First-principles data

transition-state theory on r2SCAN+rVV10 run on methylated amorphous SiO2 with 2.8 × 10¹⁴ Si-CH3/cm² and 1.4 × 10¹⁴ OH/cm² (SiOCH model), reaction O-H* + Mo(PhEt)2 → O-Mo(PhEt)(PhEt·H)* (Mo(PhEt)2 = bis(ethylbenzene)molybdenum), at a gas pressure of 10 Pa, in a 1.45 nm² simulation cell (remark: this method missed its lab check on sticking probabilities; a lower path may exist; one patch of a glass that a learned potential made; the product can fall back, so it assumes a further step that takes 1 s; the saddle may be that of another motion; the slab may have a lower form) finished: log10 of the net rate per site in s⁻¹, ignoring competing reactions (150 °C) = -10.0, log10 of the net rate per site in s⁻¹, ignoring competing reactions (250 °C) = -11.0, log10 of the net rate per site in s⁻¹, ignoring competing reactions (350 °C) = -11.7, log10 of the net rate per site in s⁻¹, ignoring competing reactions (450 °C) = -12.2